Calculated properties

compound; symmetry; system; theory; remark; result; measured
CuSc₂O₄; #14; -; DFT (r2SCAN); -; "max. atomic moment 0.65 μB; magnetisation μ0M 0.00 T; energy gain of the FM state over the most stable alternative spin configuration -1 meV per magnetic atom"; -
wurtzite AlAs; -; -; r²SCAN+rVV10; -; "ρ 3.72 g/cm3; E_coh per atom 4.00 eV/atom"; "AlAs (F-43m): cohesive energy = 178 kcal/mol; AlAs (zincblende, F-43m): density = 3.76 g/cm³"
MgF₂; #189; -; DFT (r2SCAN); -; net magnetic moment μ 0.00 μ_B/atom; -
VCrCo2Si2; Pmn21; (120) surface; DFT (r2SCAN); -; vacuum work function 4.82 eV; -
BiFe3O6; Pm; -; r²SCAN+U+rVV10; -; "ρ 5.85 g/cm3; energy above the convex hull of competing phases 78 meV/atom"; -
Ba₃FeWN₅; #15; -; DFT (r2SCAN); -; mean atomic volume 18.5 Å3/atom; -
TiBN2; C2/c; -; DFT (r2SCAN); the magnetic order is undecided; "max. atomic moment 0.66 μB; magnetisation μ0M 0.30 T; magnitude of the spin polarization at the Fermi level 52 %; energy gain of the FM state over the most stable alternative spin configuration 1 meV per magnetic atom"; -
PtIn₄; #229; -; DFT (r2SCAN); -; net magnetic moment μ 0.00 μ_B/atom; -